Calculated properties

With HSE06 ΔSCF on r2SCAN+rVV10 geometries, we obtain for an N atom (in C9H24HfN3; bonded to 2 C and Hf, and to Si of the surface; N-C 1.50 to 1.51 Å, N-Hf 2.21 Å, N-surface Si 1.96 Å) of the adsorbed product of the step Hf(NEtMe)4 → Hf(NEtMe)3* + NEtMe* on bare (0001) β-Si$_3$N$_4$ (surface concentration Γ = 0.67 nm⁻²) (remark: not checked against measurements; the surface is metastable, as it has a lower form; the product may have lower forms) a core-level N 1s binding-energy shift (relative to N bonded to 2 C and Hf in gaseous Hf(NEtMe)4) of 3.12 eV.

Calculations on an N atom (in a molecule with no bond to the surface; bonded to H and 2 Si; accepting an H bond from O, donating an H bond to O) of intact adsorbed SiMe3(NHSiMe3) on amorphous InGaZnO$_4$ surface at a coverage of 6.9 OH per nm² (surface concentration Γ = 0.86 nm⁻²) with HSE06 ΔSCF on r2SCAN+rVV10 geometries (remark: not checked against measurements; one small patch, and a learned potential made the glass; the surface is metastable, as it has a lower form) yield a core-level N 1s binding-energy shift (relative to N bonded to H and 2 Si in gaseous SiMe3(NHSiMe3)) of -0.50 eV.

Calculations on N-site S (S$_{N}$) in wurtzite AlN (P6$_3$mc, #186) (charge +1, atom: N with 4 Al at 1.91 to 1.93 Å, 4.9 Å from the defect) with HSE06 ΔSCF on r2SCAN geometries (remark: such values missed their lab check) yield a core-level N 1s binding-energy shift (relative to the perfect crystal) of 0.60 eV.

Calculations on an N atom (bonded to 3 C; one of 2 alike) of intact adsorbed 1,3-dimethylimidazol-2-ylidene on Si$_{0.5}$Ge$_{0.5}$(100)(2×1) surface with one hydrogen atom bonded to each end of every dimer (surface concentration Γ = 0.82 nm⁻²) with r2SCAN ΔSCF on r2SCAN+rVV10 geometries (remark: not checked against measurements; one random arrangement of the alloy; at best metastable, as a reacted form is lower; a bond of the surface opens; less sure, as electrons probably drifted into a level that the hole pulls down) yield a core-level N 1s binding-energy shift (relative to N bonded to 3 C in gaseous IMe) of 0.72 eV and a final-state (screening) part of the N 1s shift (relative to N bonded to 3 C in gaseous IMe) of -2.03 eV.

With RPBE ΔSCF on r2SCAN+rVV10 geometries, we obtain for an N atom (bonded to 2 H and N, and to Ir of the surface; one of 2 alike) of intact adsorbed N2H4 on adsorbate-free Ir(111) (surface concentration Γ = 0.98 nm⁻²) (remark: not checked against measurements) a core-level N 1s binding-energy shift (relative to N bonded to 2 H and N in gaseous N2H4, after adding the adsorbate-free surface's work function) of 0.66 eV.

With PBEsol ΔSCF on HSE06 geometries, we obtain for an N atom (bonded to 1 Si at 1.88 Å, 1 Al at 1.89 Å and 2 Ga at 1.98 to 2.04 Å; 5.2 Å from the defect's centre; 0.7 Å into the Al0.25Ga0.75N from the interface at the N face (000-1) of Al0.25Ga0.75N) at an N vacancy (charge -1; 1.8 Å into the amorphous Si3N4 from the interface at the N face (000-1) of Al0.25Ga0.75N) in a stack of Al$_{0.25}$Ga$_{0.75}$N/Si$_3$N$_4$ heterostructure formed on the polar surfaces of Al$_{0.25}$Ga$_{0.75}$N (remark: atoms' shifts narrowly missed their lab check; one small model of the interface) a core-level N 1s binding-energy shift (relative to the same atom without the defect) of 1.56 eV, an initial-state part of the N 1s shift (relative to the same atom without the defect) of 1.60 eV and a final-state (screening) part of the N 1s shift (relative to the same atom without the defect) of -0.04 eV.

With r2SCAN ΔSCF on r2SCAN+rVV10 geometries, we obtain for an N atom (in H2MgN; bonded to 2 H and Mg) of the adsorbed product of the step O-Mg(C5H5)* + NH3 → O-Mg(NH2)* + CpH (earlier: MgCp2 binds at O-H and loses Cp as CpH) on hydroxylated α-cristobalite SiO$_2$(101) (single silanols, 4.9 OH/nm²) (surface concentration Γ = 0.61 nm⁻²) (remark: not checked against measurements; the product may have lower forms) a core-level N 1s binding-energy shift (relative to N bonded to 3 H in gaseous NH3) of -3.18 eV, an initial-state part of the N 1s shift (relative to N bonded to 3 H in gaseous NH3) of -1.47 eV and a final-state (screening) part of the N 1s shift (relative to N bonded to 3 H in gaseous NH3) of -1.71 eV.

With HSE06 ΔSCF on r2SCAN geometries, we obtain for O-site N (N$_{O}$) in monoclinic Ga$_2$O$_3$ (charge +1, on the O site with 3 Ga at 1.84 to 1.94 Å, atom: N with 1 O at 1.56 Å and 3 Ga at 1.96 to 2.04 Å, part of the defect) (remark: such values missed their lab check) a core-level N 1s binding-energy shift (relative to N on O's site at charge -1) of 4.22 eV.

Calculations on an N atom (in a molecule with no bond to the surface; bonded to 2 C and Si; accepting an H bond from O) of intact adsorbed SiMe3(NMe2) on Si(100)-(2×1):H,OH with one of each on every dimer and all OH along the same edge of the row (surface concentration Γ = 0.85 nm⁻²) with r2SCAN ΔSCF on r2SCAN+rVV10 geometries (remark: not checked against measurements) yield a core-level N 1s binding-energy shift (relative to N bonded to 2 C and Si in gaseous SiMe3(NMe2)) of -0.14 eV, an initial-state part of the N 1s shift (relative to N bonded to 2 C and Si in gaseous SiMe3(NMe2)) of 1.10 eV and a final-state (screening) part of the N 1s shift (relative to N bonded to 2 C and Si in gaseous SiMe3(NMe2)) of -1.24 eV.

With r2SCAN ΔSCF on HSE06 geometries, we obtain for an N atom (bonded to 4 Ga at 1.94 to 2.06 Å; 0.6 Å into the Al0.25Ga0.75N from the interface at the N face (000-1) of Al0.25Ga0.75N) in a stack of Al$_{0.25}$Ga$_{0.75}$N/SiO$_2$ heterostructure formed on the polar surfaces of Al$_{0.25}$Ga$_{0.75}$N (remark: atoms' shifts narrowly missed their lab check; one small model of the interface) a core-level N 1s binding-energy shift (relative to the mean line inside the Al0.25Ga0.75N) of 0.33 eV.

With r2SCAN ΔSCF, we obtain for a gallium–nitrogen divacancy (V$_{Ga}$–V$_{N}$) in α-GaN (charge -2, atom: N with 3 Ga at 1.85 to 1.86 Å, 2.1 Å from the defect) (remark: such values missed their lab check) a core-level N 1s binding-energy shift (relative to the perfect crystal) of -2.16 eV, an initial-state part of the N 1s shift (relative to the perfect crystal) of -2.17 eV and a final-state (screening) part of the N 1s shift (relative to the perfect crystal) of 0.01 eV.

Calculations on an N atom (in C6H18HfN3; bonded to 2 C and Hf; one of 2 alike) of the adsorbed product of the step Hf(NMe2)4 → Hf(NMe2)3* + NMe2* on bare InP (110) substrate (surface concentration Γ = 0.68 nm⁻²) with r2SCAN ΔSCF on r2SCAN+rVV10 geometries (remark: not checked against measurements; the product may have lower forms) yield a core-level N 1s binding-energy shift (relative to N bonded to 2 C and Hf in gaseous Hf(NMe2)4) of 0.27 eV, an initial-state part of the N 1s shift (relative to N bonded to 2 C and Hf in gaseous Hf(NMe2)4) of 1.72 eV and a final-state (screening) part of the N 1s shift (relative to N bonded to 2 C and Hf in gaseous Hf(NMe2)4) of -1.45 eV.

Calculations on N-site C complexed with interstitial H (C$_{N}$–H$_{i}$) in sinoite (Si$_2$N$_2$O) (charge 0, atom: N with 3 Si at 1.73 to 1.74 Å, 2.7 Å from the defect) with r2SCAN ΔSCF (remark: such values missed their lab check) yield a core-level N 1s binding-energy shift (relative to the perfect crystal) of 0.14 eV, an initial-state part of the N 1s shift (relative to the perfect crystal) of 0.20 eV and a final-state (screening) part of the N 1s shift (relative to the perfect crystal) of -0.06 eV.

With RPBE ΔSCF on r2SCAN+rVV10 geometries, we obtain for an N atom (bonded to 2 C and Zr, and to Al of the surface) of intact adsorbed ZrCp(NMe2)3 on bare RuAl(110) (coverage 1.00 per nm²) (remark: not checked against measurements) a core-level N 1s binding-energy shift (relative to N bonded to 2 C and Zr in gaseous ZrCp(NMe2)3, after adding the adsorbate-free surface's work function) of 0.13 eV.

With PBEsol ΔSCF on r2SCAN+rVV10 geometries, we obtain for an N atom (bonded to 2 H and C, and to Mo of the surface) of intact adsorbed aniline on Mo(110), with half a layer of O in threefold hollows (2×1) (coverage 0.89 per nm²) (remark: not checked against measurements) a core-level N 1s binding-energy shift (relative to N bonded to 2 H and C in gaseous aniline, after adding the adsorbate-free surface's work function) of 0.02 eV.

Calculations on an N atom (bonded to 2 H and C, and to Al of the surface) of intact adsorbed aniline on bare Al(111) (coverage 0.91 per nm²) with r2SCAN ΔSCF on r2SCAN+rVV10 geometries (remark: not checked against measurements) yield a core-level N 1s binding-energy shift (relative to N bonded to 2 H and C in gaseous aniline, after adding the adsorbate-free surface's work function) of -0.34 eV, an initial-state part of the N 1s shift (relative to N bonded to 2 H and C in gaseous aniline, after adding the adsorbate-free surface's work function) of 2.25 eV and a final-state (screening) part of the N 1s shift (relative to N bonded to 2 H and C in gaseous aniline, after adding the adsorbate-free surface's work function) of -2.59 eV.

Calculations on an N atom (in C6H19N2Si, which has no bond to the surface; bonded to H, 2 C and Si; donating an H bond to O) of reacted SiMe2(NMe2)2 (turned into C6H19N2Si (with H from the slab, with no bond to the surface)) on hydroxylated (001) surface of anatase TiO$_2$ with 4.7 terminal OH groups per nm² (surface concentration Γ = 0.78 nm⁻²) with PBEsol ΔSCF on r2SCAN+rVV10 geometries (remark: not checked against measurements; the real surface's full reconstruction is left out; other products may be lower) yield a core-level N 1s binding-energy shift (relative to N bonded to 2 C and Si in gaseous SiMe2(NMe2)2) of 2.53 eV.

With r2SCAN ΔSCF on r2SCAN+rVV10 geometries, we obtain for an N atom (in C2H7N, which has no bond to the surface; bonded to H and 2 C; donating an H bond to O) of reacted Zr(NMe2)4 (split into C6H18N3Zr (on Hf and O) and C2H7N (with H from the slab, with no bond to the surface)) on surface-hydroxylated m-HfO$_2$($\bar{1}$11) (2.3 OH_t and 2.3 OH_br per nm²) (surface concentration Γ = 0.76 nm⁻²) (remark: not checked against measurements; other products may be lower) a core-level N 1s binding-energy shift (relative to N bonded to 2 C and Zr in gaseous Zr(NMe2)4) of 0.97 eV, an initial-state part of the N 1s shift (relative to N bonded to 2 C and Zr in gaseous Zr(NMe2)4) of 1.00 eV and a final-state (screening) part of the N 1s shift (relative to N bonded to 2 C and Zr in gaseous Zr(NMe2)4) of -0.03 eV.

With HSE06 ΔSCF on r2SCAN+rVV10 geometries, we obtain for an N atom (in C6H18N3O3Zr; bonded to 2 C and Zr, and to Zr of the surface; one of 2 alike) of the adsorbed product of the step O-Zr(NMe2)3* + O3 → O-Zr(NMe2)2(NMeCH2-OOOH)* (earlier: Zr(NMe2)4 binds at O-H and loses NMe2 as HNMe2) on hydroxylated m-ZrO$_2$($\bar{1}$11) slab with 4.5 bridge-bonded OH per nm² of surface (surface concentration Γ = 0.75 nm⁻²) (remark: not checked against measurements; the product may have lower forms) a core-level N 1s binding-energy shift (relative to N bonded to 2 C and Zr in gaseous Zr(NMe2)4) of 0.00 eV.

Calculations on C-site Cl complexed with C-site N (Cl$_{C}$–N$_{C}$) in 4H-SiC (4H polytype, charge 0, on the C site with 4 Si at 1.88 to 1.90 Å, atom: N with 3 Si at 1.74 to 1.78 Å, part of the defect) with PBEsol ΔSCF on r2SCAN geometries (remark: such values missed their lab check) yield a core-level N 1s binding-energy shift (relative to N on C's site at charge +1) of -1.90 eV.

With RPBE ΔSCF on r2SCAN+rVV10 geometries, we obtain for an N atom (bonded to 2 H and C, and to Cu of the surface; one of 2 alike) of intact adsorbed ethylenediamine on adsorbate-free Cu(111) (surface concentration Γ = 1.14 nm⁻²) (remark: not checked against measurements) a core-level N 1s binding-energy shift (relative to N bonded to 2 H and C in gaseous ethylenediamine, 1.47 Å from its heavy neighbour, after adding the adsorbate-free surface's work function) of -0.38 eV.

With r2SCAN ΔSCF on r2SCAN+rVV10 geometries, we obtain for an N atom (bonded to N and O, and to Si of the surface) of intact adsorbed N2O on NiSi(010) (clean surface, Pnma indexing, b = shortest axis) (surface concentration Γ = 0.89 nm⁻²) (remark: not checked against measurements; the thin slab distorts; the surface is metastable, as it has a lower form; at best metastable, as a reacted form is lower; a bond of the surface opens) a core-level N 1s binding-energy shift (relative to N bonded to N and O in gaseous N2O, after adding the adsorbate-free surface's work function) of -8.28 eV, an initial-state part of the N 1s shift (relative to N bonded to N and O in gaseous N2O, after adding the adsorbate-free surface's work function) of -2.77 eV and a final-state (screening) part of the N 1s shift (relative to N bonded to N and O in gaseous N2O, after adding the adsorbate-free surface's work function) of -5.51 eV.

With HSE06 ΔSCF on r2SCAN+rVV10 geometries, we obtain for an N atom (bonded to 2 C, and to Ga of the surface) of intact adsorbed pyridine on bare GaAs (110) substrate (surface concentration Γ = 0.74 nm⁻²) (remark: not checked against measurements; less sure, as electrons probably drifted into a level that the hole pulls down) a core-level N 1s binding-energy shift (relative to N bonded to 2 C in gaseous pyridine) of 0.31 eV.

Calculations on an N atom (bonded to H and 2 C, and to Ru of the surface) of intact adsorbed HNMe2 on (2×2)-O/Ru(0001) (0.25 ML, hcp hollow) (surface concentration Γ = 0.99 nm⁻²) with r2SCAN ΔSCF on r2SCAN+rVV10 geometries (remark: not checked against measurements) yield a core-level N 1s binding-energy shift (relative to N bonded to H and 2 C in gaseous HNMe2, after adding the adsorbate-free surface's work function) of 0.10 eV, an initial-state part of the N 1s shift (relative to N bonded to H and 2 C in gaseous HNMe2, after adding the adsorbate-free surface's work function) of 3.04 eV and a final-state (screening) part of the N 1s shift (relative to N bonded to H and 2 C in gaseous HNMe2, after adding the adsorbate-free surface's work function) of -2.94 eV.